Simulation summary

Q: What does PBEsol give for SnPbSeS (I-4m2) (remark: doubtful: the cell and its end members may not have kept one structure)?
A: The energy of mixing ΔE_mix (reference states: SnPbSe2 and SnPbS2, both in space group P4/mmm) is 8.433 meV/atom.